Computed values

PBEsol gives the band of the O-H stretch of weakly hydrogen-bonded OH bonded to Si and Zr (one mode per cell) at the reacting site after the step Zr-O-H* + HfCl4 → Zr-O-HfCl3* + HCl (earlier: ZrCl4 binds at O-H and loses Cl as HCl, then H2O replaces the grafted group's Cl with OH, releasing HCl (three times)) on α-cristobalite SiO2(101) with 4.9 single silanols per nm² (1.6 nm² cell) (remark: not checked against measurements; the product may have lower forms) an IR intensity per cell with the field normal to the surface of 2.0 km/mol.